Simulation summary

r2SCAN+rVV10 predicts that the reaction NH3(g) → NH2* + H* (dissociative adsorption; NH2 goes to the Si adatom and H to the Si rest atom) at an adatom and the nearest rest atom (bare Si and bare Si) on clean Si(111)-2×2 with adatoms (1.54 nm² cell) (remark: not checked against measurements; the surface has already gained unpaired spins) has an adsorption energy prior to reaction (negative values indicate binding) of -0.98 eV.
HSE06-D3(BJ)//r2SCAN+rVV10 gives the reaction Ta-O-H* + HfCl4 → Ta-O-HfCl3* + HCl (next cycle's ligand exchange; following O-H* + TaCl5 → O-TaCl4* + HCl and then O-TaCl4* + H2O → O-TaCl3(OH)* + HCl and then O-TaCl3(OH)* + H2O → O-TaCl2(OH)2* + HCl and then O-TaCl2(OH)2* + H2O → O-TaCl(OH)3* + HCl and then O-TaCl(OH)3* + H2O → O-Ta(OH)4* + HCl; the grafted Ta is bonded to one O and one OH of the surface) on α-cristobalite SiO2(101) with 4.9 single silanols per nm² (1.63 nm² cell) (remark: not checked against measurements) an adsorption energy prior to reaction, negative for binding of -2.17 eV, an energy change on going from the separated reactants to the separated products of -1.01 eV, an E_rxn at the most stable site found (separated products vs. separated reactants) of -1.13 eV, an energy of reaction from isolated reactants to adsorbed products, before any product desorbs of -1.24 eV and a product desorption energy of 0.23 eV.